r²SCAN predicts that AlAuZr (F-43m) has a density of 8.40 g/cm³, an energy above competing phases of 28 meV/atom and a cohesive energy of 4.90 eV/atom.

r2SCAN+rVV10 gives BaCsPS4 (Pnma) a volume of 28 Å³ per atom.

derived from the RPA on formation and cohesion (on PBEsol's orbitals) gives Li10N3Br (P-6m2) a formation energy per N atom by the RPA of -2.94 eV.

GGA-PBE predicts that Cu2WS4 (copper tungsten sulfide) (I-42m) has a volume of 25 Å³ per atom.